crystal  symmetry  functional  remark  mixing enthalpy with respect to I4mm BaCaRuO₄ and I4mm BaCaTiO₄ [meV atom⁻¹]
orthorhombic Ba₂Ca₂TiRuO₈  Amm2  r²SCAN  doubtful: it includes the strain energy of another functional's geometry  -9.307